Simulation summary

With r2SCANh, we obtain for zinc blende InP (F-43m) a theoretical band-gap energy of 1.60 eV. Experiment gives InP (F-43m) a band gap of 1.3 eV (sphalerite).